DFT results

Crystal & Space group & Method & Formation energy [eV/atom] \\
\hline
ordered Ge$_{1.5}$Si$_{1.5}$N$_4$ & Cc & SevenNet-0+D3(BJ) (machine-learned potential) & -0.71 \\
Ti$_2$HfSiO$_8$ & Pm & SevenNet-l3i5 (machine-learned potential) & -2.98 \\